DFT results

r2SCAN+rVV10 gives the reaction Ga(CH3)3(g) → Ga(CH3)2* + CH3* (dissociative adsorption; Ga(CH3)2 goes to the P atom and CH3 to the In atom) at two bonded surface atoms (bare In and bare P) on InP(110) (clean surface) (1.47 nm² surface cell) a Ga–P interatomic distance for the new bond in the product structure of 2.31 Å and a C–In interatomic distance for the new bond in the product structure of 2.17 Å.